First-principles data

compound & system & method & remark & result \\
\hline
amorphous SiO2 surface bearing 4.1 OH groups per nm² & reaction [C4H12NSi]* + Mo(PhEt)2 → [C4H12NSi]Mo(PhEt)* + PhEt (Mo(PhEt)2 = bis(ethylbenzene)molybdenum) at a full inhibitor layer of bis(dimethylamino)dimethylsilane (bound by SiMe2(NMe2)2 + H* → SiC4H12N* + C2H7N; 2.1 per nm²), cell footprint 1.45 nm² & r2SCAN+rVV10 & not checked against measurements; from a constrained structure, not a true saddle; one patch of a glass that a learned potential made; the slab has a lower form & apparent activation energy relative to the separated reactants 1.16 eV; energy barrier with respect to the adsorbed state 1.89 eV \\
Ru (0001), bare & reaction [C4H9S]* + Ru(dmpd)2 → dmpd* + [C4H9S]Ru(dmpd) (Ru(dmpd)2 = bis(2,4-dimethylpentadienyl)ruthenium) at a full inhibitor layer of butanethiol (bound by BuSH → C4H9S* + ½ H2; 5.7 per nm²), less one molecule per cell,, cell footprint 1.57 nm² & rev-vdW-DF2//r2SCAN+rVV10 & not checked against measurements; from a constrained structure, not a true saddle & apparent activation energy relative to the separated reactants 6.07 eV; energy barrier with respect to the adsorbed state 6.65 eV \\
bare W(110) & reaction Mo(NMe2)4 → Mo(NMe2)3* + NMe2* (Mo(NMe2)4 = tetrakis(dimethylamido)molybdenum) at a full inhibitor layer of butanethiol (bound by BuSH → C4H9* + S* + ½ H2; 2.7 per nm²), 1.48 nm² cell & optB88-vdW//r2SCAN+rVV10 & not checked against measurements; an unconfirmed saddle; the inhibitors move aside, over an unknown barrier & apparent activation energy relative to the separated reactants 0.24 eV; energy barrier with respect to the adsorbed state 1.43 eV; TS energy on the inhibited surface relative to that on the uninhibited surface, each at its best site 4.41 eV \\
amorphous HfO2 surface bearing 6.7 OH groups per nm² & reaction O-H* + Ru(tmm)(CO)3 → O-Ru(CO)3(tmm·H)* (Ru(tmm)(CO)3 = tricarbonyl(trimethylenemethane)ruthenium) at a full inhibitor layer of bis(dimethylamino)dimethylsilane (bound by SiMe2(NMe2)2 + H* → SiC4H12N* + C2H7N; 1.7 per nm²), less one molecule per cell,, cell footprint 1.19 nm² & rev-vdW-DF2//r2SCAN+rVV10 & not checked against measurements; one patch of a glass that a learned potential made & apparent activation energy relative to the separated reactants 0.84 eV; energy barrier with respect to the adsorbed state 1.59 eV; TS energy on the inhibited surface relative to that on the uninhibited surface, each at its best site 0.31 eV; ΔE, separated reactants → adsorbed products -0.24 eV \\
amorphous Si3N4 with 4.3 NH2 and 4.3 NH per nm² & reaction N-H* + HfCl4 → N-HfCl3* + HCl at a full inhibitor layer of 1,2,4-triazole (bound by triazole + NH2* → C2H2N3* + NH3; 3.4 per nm²), 1.16 nm² cell & ωB97M-V//r2SCAN+rVV10 & not checked against measurements; its edge-sharing tetrahedra may be unusually reactive; one patch of a glass that a learned potential made; the slab has a lower form & apparent activation energy relative to the separated reactants 0.28 eV; energy barrier with respect to the adsorbed state 2.08 eV; TS energy on the inhibited surface relative to that on the uninhibited surface, each at its best site 1.60 eV; ΔE, separated reactants → adsorbed products -0.29 eV; ΔE_rxn (separated reactants → separated products) 0.07 eV \\